Computed values

We ran r²SCAN+rVV10 on a single Mo adatom on Cu(100) with 0.25 ML Ru substituted into the top layer (remark: not checked against measurements; a lower route may have been missed; a lower site may have been missed; the adatom is metastable, as it's lower once it enters or rearranges the surface; it may sink or react before it hops; the slab's magnetism may be an artefact; the added element's arrangement is assumed) and found that its hopping diffusion barrier in the easiest direction is 1.036 eV and its barrier for exchange with a surface atom is 0.362 eV.